When AgNiRh$_{2}$Sc$_{4}$ (R$\bar{3}$m) is calculated with r2SCAN, the average Bader volume per Sc atom is 10.8 Å3, the average Bader volume per Ni atom is 19.8 Å3, the average Bader volume per Rh atom is 25.8 Å3 and the average Bader volume per Ag atom is 22.6 Å3.
When Ti3GaAl2 (Cmmm) is calculated with r2SCAN, the average Bader volume per Ti atom is 12.6 Å3, the average Bader volume per Ga atom is 20.4 Å3 and the average Bader volume per Al atom is 18.4 Å3.
We ran r2SCAN on InO$_{5}$Sr$_{2}$Zn (Cmc2$_{1}$) and found that its average Bader volume per Sr atom is 15.6 Å3, its average Bader volume per Zn atom is 9.8 Å3, its average Bader volume per In atom is 12.2 Å3 and its average Bader volume per O atom is 13.8 Å3.
We ran r2SCAN+rVV10 on C14H14S2 (P21) and found that its average Bader volume per C atom is 10.8 Å3, its average Bader volume per H atom is 6.7 Å3 and its average Bader volume per S atom is 26.5 Å3.